First-principles data

- Ni3Ag2AuIn6 in R-3: r²SCAN enthalpy of formation -0.1 eV per atom